{"formula": "AuBO2", "sg": "C2/c", "xc": "HSE06+D3", "average volume per atom [Å³/atom]": 13.4}
{"formula": "In3Ga5Se5S3", "sg": "P3m1", "case": "at 2 GPa", "xc": "r2SCAN+D3(BJ)", "calculated smallest direct gap [eV]": 1.254}
{"formula": "LaScCuSi2", "sg": "I-4m2", "xc": "PBEsol", "electronic DOS in a window of about ±0.2 eV centered on the Fermi energy [states/eV per atom]": 0.518, "shear modulus (VRH average) [GPa]": 51.03, "E_Hill [GPa]": 129.4, "elastic tensor component C11 [GPa]": 159.7, "elastic tensor component C12 [GPa]": 68.00, "elastic tensor component C13 [GPa]": 60.29}
{"formula": "Ca3BBiO3", "sg": "P6_3/mmc", "case": "using the Ca3BSbO3 cell parameters", "xc": "r2SCAN+D4", "lowest zone-centre optic mode frequency (negative when imaginary) [cm^-1]": 58.73, "mean high-frequency relative permittivity": 5.373, "mean long-wavelength refractive index": 2.318, "refractive index difference n_e − n_o": -0.141}